Simulation summary

Formula, Symmetry, System, Functional, Surface energy [J/m2]
monoclinic Mg2CdZnO4 (0 1 0) surface, Cm, 5.0 Å film, GGA-PBEsol, 1.14
tetragonal ThRh2B2C (1 0 0) surface, I4/mmm, 5.8 Å film, GGA-PBEsol, 2.47